Computed values

LDA gives Ca₂Rh₃Ni in R3̄m (uniaxial [11̄00] strain of +2%) a density of states within about 0.2 eV of the Fermi level of 0.933 states/eV per atom.
r2SCAN predicts that BaRhCu₂ in R3̄m has a density of states within about 0.2 eV of the Fermi level of 0.479 states/eV per atom, a mean Fermi velocity of 5.137 10⁵ m/s, a Drude plasma energy (mean over directions) of 4.109 eV, a Drude plasma energy (in the basal plane) of 4.721 eV, a Drude plasma energy (along c) of 2.468 eV and a resistivity times mean free path, ρλ (mean over directions) of 16.19 10⁻¹⁶ Ω m².
HSE06 predicts that BaAs₂InS₄ in I222 has a density of states within about 0.2 eV of the Fermi level of 0.183 states/eV per atom.
r2SCAN predicts that In3SbP2As2 in Amm2 (on the lattice of In3GaP2As2) has a density of states within about 0.2 eV of the Fermi level of 0.233 states/eV per atom.
vdW-DF2 gives ZrCdGa₂ in P4/mmm a density of states within about 0.2 eV of the Fermi level of 0.366 states/eV per atom.
rev-vdW-DF2 gives MgNbSb in P4/nmm a density of states within about 0.2 eV of the Fermi level of 0.859 states/eV per atom.
LDA gives NbIrTiAl in F4̄3m (cell parameters taken from NbIrCuAl) a density of states within about 0.2 eV of the Fermi level of 1.390 states/eV per atom, a mean Fermi velocity of 2.633 10⁵ m/s, a spin polarisation near the Fermi level of 6.55 % and a largest spin moment on one atom of 0.507 μB.
r2SCAN gives Ti₃Zn₂Sn in P4/mmm (cell parameters taken from Ti₃Zn₂Ga) a density of states within about 0.2 eV of the Fermi level of 0.782 states/eV per atom.
revTPSS predicts that Ga₂BSb₃ in P3m1 has a density of states within about 0.2 eV of the Fermi level of 0.046 states/eV per atom.
r2SCAN predicts that Mg₄RhPd₂Au in R3̄m (uniaxial [0001] strain of +2%) has a density of states within about 0.2 eV of the Fermi level of 0.401 states/eV per atom, an energy relative to the unstrained cell of 2.953 meV/atom and a uniaxial stress, positive in tension of 2.957 GPa.
optB88-vdW gives Ge3C in R3m (-2.25% uniaxial strain along [11-20], other dimensions held) a density of states within about 0.2 eV of the Fermi level of 0.147 states/eV per atom.
LDA gives Mo2ReSSe5 in Cm (-0.8% biaxial strain in the (001) plane) a density of states within about 0.2 eV of the Fermi level of 0.490 states/eV per atom.
PBEsol predicts that Ag₃PdNi in P2/m (at 16 GPa) has a density of states within about 0.2 eV of the Fermi level of 0.516 states/eV per atom.
LDA predicts that discandium carbide (Sc₂C) in P3̄m1 (-0.5% (0001) biaxial strain) has a density of states within about 0.2 eV of the Fermi level of 0.936 states/eV per atom and a mean Fermi velocity of 2.065 10⁵ m/s.
r²SCAN-L gives nickel(II) telluride (NiTe) in R3̄m (uniaxial [11̄00] strain of -1%) a density of states within about 0.2 eV of the Fermi level of 0.692 states/eV per atom and a mean Fermi velocity of 4.886 10⁵ m/s.
LDA (VWN) predicts that MgZrPdAg in F4̄3m has a density of states within about 0.2 eV of the Fermi level of 0.794 states/eV per atom and a mean Fermi velocity of 3.985 10⁵ m/s.
LAK gives beta-molybdenum monoboride in Cmcm (-0.5% (010) biaxial strain) a density of states within about 0.2 eV of the Fermi level of 0.431 states/eV per atom, a mean Fermi velocity of 6.038 10⁵ m/s, an energy relative to the unstrained cell of 0.952 meV/atom and a mean in-plane stress, positive in tension of -2.771 GPa.
LDA predicts that Ti4AuAsO2 in P-6m2 has a density of states within about 0.2 eV of the Fermi level of 0.442 states/eV per atom.
PBEsol gives LaPtIn3 in I4mm (-1% biaxial strain in the (001) plane) a density of states within about 0.2 eV of the Fermi level of 0.467 states/eV per atom.
r2SCAN gives Ti₄MoPd in P4/mmm a density of states within about 0.2 eV of the Fermi level of 1.221 states/eV per atom, a Drude plasma energy (mean over directions) of 4.092 eV, a Drude plasma energy (in the basal plane) of 4.607 eV, a Drude plasma energy (along c) of 2.789 eV, a resistivity times mean free path, ρλ (mean over directions) of 9.500 10⁻¹⁶ Ω m² and a resistivity times mean free path, ρλ (in the basal plane) of 7.512 10⁻¹⁶ Ω m².
r2SCAN predicts that Mo3Al2Cu3 in P-4m2 has a density of states within about 0.2 eV of the Fermi level of 0.550 states/eV per atom.
TPSS predicts that dicalcium cuprate (Ca₂CuO₃) in Immm (uniaxial [001] strain of +1%) has a density of states within about 0.2 eV of the Fermi level of 0.122 states/eV per atom.
WC gives Mn₂Bi in P4/nmm (remark: not the ground state) a density of states within about 0.2 eV of the Fermi level of 1.197 states/eV per atom, a spin polarisation near the Fermi level of 11.78 % and a largest spin moment on one atom of 2.804 μB.
OFR2 predicts that BaMgAl₃ in I4̄m2 has a density of states within about 0.2 eV of the Fermi level of 0.358 states/eV per atom.
MS0 predicts that epsilon1-Cu3Ge in Pmmn (+0.75% biaxial strain in the (001) plane) has a density of states within about 0.2 eV of the Fermi level of 0.263 states/eV per atom.
HSE12 gives Pt₅Au in P4/mmm (-2.4% (001) biaxial strain) a density of states within about 0.2 eV of the Fermi level of 0.849 states/eV per atom and a mean in-plane stress, positive in tension of -4.365 GPa.
r2SCAN gives Mg₃Zr₂ in R3̄m a density of states within about 0.2 eV of the Fermi level of 0.653 states/eV per atom.
r²SCAN-L predicts that MgRuSn in Pmmm (cell parameters taken from MgRuGa) has a density of states within about 0.2 eV of the Fermi level of 0.388 states/eV per atom and a mean Fermi velocity of 7.598 10⁵ m/s.
r2SCAN predicts that InAu₂Sb in Pm (uniaxial [010] strain of -1.5%) has a density of states within about 0.2 eV of the Fermi level of 0.381 states/eV per atom, a mean Fermi velocity of 9.428 10⁵ m/s, an energy relative to the unstrained cell of 0.642 meV/atom and a uniaxial stress, positive in tension of -0.588 GPa.
PBEsol predicts that NbZn₂Mg in P4/mmm has a density of states within about 0.2 eV of the Fermi level of 0.454 states/eV per atom, a mean Fermi velocity of 4.445 10⁵ m/s, a shear modulus (Hill average) of 67.35 GPa, a Young's modulus (Hill average) of 168.0 GPa, an elastic constant C11 of 178.2 GPa and an elastic constant C12 of 58.60 GPa.
optB88-vdW gives Rh₂PtCu₃ in Amm2 (+6.75% shear deformation between [100] and [010]) a density of states within about 0.2 eV of the Fermi level of 1.188 states/eV per atom, an energy relative to the unstrained cell of 17.00 meV/atom and a shear stress of 6.039 GPa.
WC gives antiperovskite La3InO in Pm-3m (at 1 GPa) a density of states within about 0.2 eV of the Fermi level of 0.633 states/eV per atom.